First-principles data

Compound, System, Method, Remark, Result
α-cristobalite SiO2(101) surface with 4.9 single silanol groups per nm², "band of the bend of OH bonded to Si (the lower in wavenumber of 2 such; 2 modes per cell) at the reacting site before the step Al-O-H* + HfCl4 → Al-O-HfCl3* + HCl (earlier: AlMe3 monomer binds at O-H and loses Me as CH4, then H2O replaces the grafted group's Me with OH, releasing CH4 (twice)), A_cell = 1.6 nm²", DFT-PBEsol, "such values missed their lab check in r2SCAN+rVV10; less sure, as it couples to atoms that were held", harmonic wavenumber (intensity-weighted mean) 836 cm-1
OH-terminated 4H-SiC(0001) (one OH per surface Si atom), "band of the Si-O stretch of OH bonded to Si (the lower in wavenumber of 2 such; 11 modes per cell), A_cell = 1.0 nm²", DFT-PBEsol, an idealized termination, harmonic wavenumber (intensity-weighted mean) 833 cm-1
bare GaN(10-10), "band of the symmetric C-H stretch of CH3 bonded to N (2 modes per cell) at the reacting site after the step SiMe3(NMe2) → SiMe3* + NMe2*, 1.0 nm² cell", r2SCAN+rVV10, the product may have lower forms, harmonic wavenumber (intensity-weighted mean) 2916 cm-1; anharmonic wavenumber (Morse estimate) 2778 cm-1; harmonic wavenumber with D in place of H 2090 cm-1
"hydroxylated α-Al2O3(0001), with 15.3 bridging OH per nm²", "band of the bend of CH bonded to two C and Ru (the 2nd highest in wavenumber of 7 such; one mode per cell) at the reacting site after the step Ru(chd)(CO)3 → Ru(chd)(CO)2* + CO (chd = 1,3-cyclohexadiene), 1.4 nm² cell", r2SCAN+rVV10, such values missed their lab check in r2SCAN+rVV10; the product may have lower forms, harmonic wavenumber 1358 cm-1
B4 ZnO, "(Ga(Zn) + Na(Zn)) complex, charge 0, C1 symmetry, local vibrational mode: the 2nd highest of 3 found about its light atoms, mostly of atoms other than the defect's Na", PBEsol at r2SCAN's lattice, "its lab check passed, but had no case like this; the defect has a further local mode, which wasn't calculated; may lie within the host's longitudinal optical band", harmonic wavenumber 578 cm-1
m-HfO2, "(La(Hf) + Si(Hf)) complex, charge -1, C1 symmetry, local vibrational mode: the highest of 3, mainly a stretch of O-Si", DFT (r2SCAN), "its lab check passed, but had no case like this; the structure may be metastable in r2SCAN", harmonic wavenumber 955 cm-1; harmonic wavenumber (³⁰Si in place of ²⁸Si at the defect's Si) 950 cm-1; harmonic wavenumber (¹⁸O in place of ¹⁶O at an O 1.63 Å from the defect's Si) 915 cm-1
"(110) face of zinc-blende ZnS covered with one H2S per outermost zinc atom, with one in three molecules dissociated into SH and H", "band of the S-H stretch of hydrogen-bonded SH2 bonded to Zn (one mode per cell) at the reacting site after the step S-H* + HfCl4 → S-HfCl3* + HCl, A_cell = 1.2 nm²", DFT-PBEsol, the product may have lower forms, harmonic wavenumber 1967 cm-1
bare amorphous InGaZnO4, "band of the umbrella of CH3 bonded to Al (one mode per cell) at the reacting site after the step AlMe2* → AlMe* + Me* (earlier: AlMe3 monomer dissociates at its bond to Me), 1.2 nm² cell", r2SCAN+rVV10, "such values missed their lab check in r2SCAN+rVV10; one small patch, and a learned potential made the glass; the product may have lower forms", harmonic wavenumber 1204 cm-1